compound, case, theory, remark, result
amorphous ternary oxide containing indium and zinc in a mole ratio of 1 to 2, "Zn atom (bonded to 4 O; to 3 O without the defect; 2.39 Å from the defect) at interstitial H (charge -1; as a hydroxyl; nearest metals Zn at 2.3 Å, Zn at 2.4 Å, Zn at 2.5 Å, In at 2.8 Å and Zn at 3.0 Å)", LAK on r²SCAN geometries, "such values missed their lab check; a learned potential made the glass; metals trap two of the electrons, and in HSE06 such forms are almost never as stable as charge +1", quadrupole coupling C_Q of ⁶⁷Zn 14.2 MHz
amorphous InGaZnO4 (cooled at 270 K/ps), "Zn atom (bonded to 4 O; to 5 O without the defect; 2.67 Å from the defect) at an O vacancy (charge +2; the missing O was bonded to 2 In and 2 Zn; nearest metals In at 2.2 Å, In at 2.4 Å, Zn at 2.7 Å, Zn at 2.9 Å and Zn at 3.1 Å)", HSE06 on r²SCAN geometries, such values missed their lab check; a learned potential made the glass, quadrupole coupling C_Q of ⁶⁷Zn -14.7 MHz
amorphous ternary oxide containing gallium and zinc in a mole ratio of 1 to 2, "Zn atom (bonded to 5 O; 2.93 Å from the defect) at interstitial H (charge +1; as a hydroxyl; nearest metals Ga at 2.4 Å, Zn at 2.4 Å, Zn at 2.4 Å, Zn at 2.7 Å and Zn at 2.9 Å)", LAK on r²SCAN geometries, such values missed their lab check; a learned potential made the glass; includes a lasting rearrangement of the glass, quadrupole coupling C_Q of ⁶⁷Zn -29.4 MHz
"amorphous multicomponent oxide with In, Ga and Zn cations in a mole ratio of 3:1:2", "Zn atom (bonded to 4 O; 4.00 Å from the defect) at an O vacancy holding one H (charge +1; as H on metal; the missing O was bonded to 1 In, 1 Ga and 2 Zn; nearest metals Zn at 2.0 Å, Zn at 2.0 Å, In at 2.5 Å, Ga at 2.9 Å and Ga at 3.2 Å)", HSE06 on r²SCAN geometries, such values missed their lab check; a learned potential made the glass, quadrupole coupling C_Q of ⁶⁷Zn 30.3 MHz
"amorphous multicomponent oxide with In, Ga and Zn cations in a mole ratio of 1:1:2", "Zn atom (bonded to 4 O; 3.76 Å from the defect) at interstitial H (charge +1; as a hydroxyl; nearest metals Ga at 2.4 Å, Zn at 2.5 Å, Zn at 2.6 Å, Zn at 2.8 Å and Ga at 2.9 Å)", LAK on r²SCAN geometries, such values missed their lab check; a learned potential made the glass, quadrupole coupling C_Q of ⁶⁷Zn -23.9 MHz
"amorphous multicomponent oxide with In, Ga and Zn cations in a mole ratio of 2:1:2", "Zn atom (bonded to 4 O; to 5 O without the defect; 2.79 Å from the defect) at an O vacancy (charge +2; the missing O was bonded to 2 In and 1 Zn; nearest metals In at 2.3 Å, In at 2.4 Å, Zn at 2.8 Å, In at 2.8 Å and In at 3.1 Å)", LAK on r²SCAN geometries, such values missed their lab check; a learned potential made the glass, quadrupole coupling C_Q of ⁶⁷Zn 44.5 MHz
amorphous ternary oxide containing indium and zinc in a mole ratio of 2 to 1, "Zn atom (bonded to 4 O; 3.98 Å from the defect) at an O vacancy holding one H (charge +1; as H on metal; the missing O was bonded to 3 In; nearest metals In at 2.0 Å, In at 2.1 Å, In at 2.8 Å, In at 3.3 Å and In at 3.7 Å)", r²SCAN, such values missed their lab check; a learned potential made the glass, quadrupole coupling C_Q of ⁶⁷Zn -24.6 MHz; field-gradient asymmetry η 0.34
"amorphous multicomponent oxide with In, Ga and Zn cations in a mole ratio of 3:1:1", "Zn atom (bonded to 4 O; to 5 O without the defect; 2.34 Å from the defect) at an O vacancy holding two H (charge +2; as one H on metal and a hydroxyl; the missing O was bonded to 3 In; nearest metals In at 1.8 Å, In at 2.5 Å, In at 2.7 Å, Zn at 3.3 Å and In at 3.5 Å)", r²SCAN, such values missed their lab check; a learned potential made the glass, quadrupole coupling C_Q of ⁶⁷Zn 31.4 MHz; field-gradient asymmetry η 0.62
"amorphous multicomponent oxide with In, Ga and Zn cations in a mole ratio of 1:1:4", "Zn atom (bonded to 4 O; 3.37 Å from the defect) at an O vacancy holding two H (charge 0; as two H on metals; the missing O was bonded to 4 Zn; nearest metals Zn at 1.9 Å, Zn at 2.0 Å, Zn at 2.1 Å, Zn at 2.1 Å and Zn at 3.7 Å)", r²SCAN, such values missed their lab check; a learned potential made the glass; includes a lasting rearrangement of the glass, quadrupole coupling C_Q of ⁶⁷Zn -18.0 MHz; field-gradient asymmetry η 0.67
amorphous In-Zn oxide (In:Zn = 1:3), "Zn atom (bonded to 4 O; 3.08 Å from the defect) at an O vacancy holding one H (charge +1; as H on metal; the missing O was bonded to 1 In and 3 Zn; nearest metals Zn at 1.7 Å, In at 2.1 Å, Zn at 2.2 Å, Zn at 2.5 Å and Zn at 3.1 Å)", HSE06 on r²SCAN geometries, such values missed their lab check; a learned potential made the glass, quadrupole coupling C_Q of ⁶⁷Zn 14.4 MHz
"amorphous multicomponent oxide with In, Ga and Zn cations in a mole ratio of 2:1:1", "Zn atom (bonded to 4 O and 1 H; to 4 O without the defect; 1.88 Å from the defect) at an O vacancy holding one H (charge -1; as H on metal; the missing O was bonded to 3 In and 1 Zn; nearest metals In at 2.0 Å, In at 2.1 Å, Zn at 2.3 Å, In at 2.5 Å and Zn at 3.3 Å)", r²SCAN, "such values missed their lab check; a learned potential made the glass; it may ionize in a larger cell; metals trap two of the electrons, and in HSE06 such forms are almost never as stable as charge +1; includes a lasting rearrangement of the glass", quadrupole coupling C_Q of ⁶⁷Zn -22.3 MHz; field-gradient asymmetry η 0.63
amorphous ternary oxide containing indium and zinc in a mole ratio of 1 to 1, "Zn atom (bonded to 4 O at 1.90 to 2.04 Å), defect-free, quenched sample 1", LAK on r²SCAN geometries, such values missed their lab check; a learned potential made the glass, quadrupole coupling C_Q of ⁶⁷Zn -25.3 MHz
amorphous ternary oxide containing indium and zinc in a mole ratio of 1 to 5, "Zn atom (bonded to 4 O; 3.17 Å from the defect) at interstitial H (charge -1; as H on metal; nearest metals Zn at 1.6 Å, In at 2.1 Å, Zn at 2.6 Å, Zn at 3.2 Å and Zn at 3.2 Å)", LAK on r²SCAN geometries, such values missed their lab check; a learned potential made the glass; usually not the lowest form at this charge, quadrupole coupling C_Q of ⁶⁷Zn -23.2 MHz
amorphous In-Ga-Zn oxide (In:Ga:Zn = 2:2:1), "Zn atom (bonded to 4 O at 1.92 to 2.13 Å), defect-free, quenched sample 8", r²SCAN, such values missed their lab check; a learned potential made the glass, quadrupole coupling C_Q of ⁶⁷Zn 29.1 MHz; field-gradient asymmetry η 0.47
amorphous In-Ga-Zn oxide (In:Ga:Zn = 1:2:1), "Zn atom (bonded to 4 O; 3.06 Å from the defect) at an O vacancy (charge 0; the missing O was bonded to 3 In and 1 Ga; nearest metals In at 1.3 Å, Ga at 2.0 Å, In at 2.4 Å, In at 2.5 Å and Zn at 3.1 Å)", LAK on r²SCAN geometries, "such values missed their lab check; a learned potential made the glass; the sign means little, as η is near 1", quadrupole coupling C_Q of ⁶⁷Zn 19.0 MHz
"amorphous multicomponent oxide with In, Ga and Zn cations in a mole ratio of 1:3:2", "Zn atom (bonded to 5 O at 1.95 to 2.16 Å), defect-free, quenched sample 1", r²SCAN with semicore states, such values missed their lab check; a learned potential made the glass, quadrupole coupling C_Q of ⁶⁷Zn -14.1 MHz
"amorphous multicomponent oxide with In, Ga and Zn cations in a mole ratio of 1:3:6", "Zn atom (bonded to 4 O; 3.63 Å from the defect) at interstitial H (charge -1; as H on metal; nearest metals Ga at 1.6 Å, In at 2.4 Å, Zn at 2.9 Å, Ga at 2.9 Å and Ga at 3.0 Å)", LAK on r²SCAN geometries, such values missed their lab check; a learned potential made the glass; usually not the lowest form at this charge, quadrupole coupling C_Q of ⁶⁷Zn -17.5 MHz
"amorphous multicomponent oxide with In, Ga and Zn cations in a mole ratio of 5:1:6", "Zn atom (bonded to 4 O; 3.84 Å from the defect) at an O vacancy holding two H (charge 0; as two H on metals; the missing O was bonded to 2 In and 1 Ga; nearest metals Ga at 1.8 Å, In at 2.1 Å, Zn at 3.0 Å, In at 3.2 Å and Zn at 3.4 Å)", LAK on r²SCAN geometries, "such values missed their lab check; a learned potential made the glass; includes a lasting rearrangement of the glass; the sign means little, as η is near 1", quadrupole coupling C_Q of ⁶⁷Zn 14.3 MHz
"amorphous multicomponent oxide with In, Ga and Zn cations in a mole ratio of 4:2:3", "Zn atom (bonded to 4 O; to 5 O without the defect; 2.93 Å from the defect) at an O vacancy holding one H (charge -1; as H on metal; the missing O was bonded to 1 In, 1 Ga and 2 Zn; nearest metals Ga at 1.7 Å, Zn at 2.1 Å, In at 2.5 Å, Zn at 2.9 Å and Zn at 3.5 Å)", r²SCAN, "such values missed their lab check; a learned potential made the glass; it may ionize in a larger cell; metals trap two of the electrons, and in HSE06 such forms are almost never as stable as charge +1; the sign means little, as η is near 1", quadrupole coupling C_Q of ⁶⁷Zn -20.2 MHz; field-gradient asymmetry η 0.98